Calculated properties

Crystal	Space group	System	Method	Remark	Highest Γ-point phonon frequency [cm-1]
In2Ga3P2As3	Imm2	-2% biaxial strain in the (001) plane	PBEsol	without LO-TO splitting	353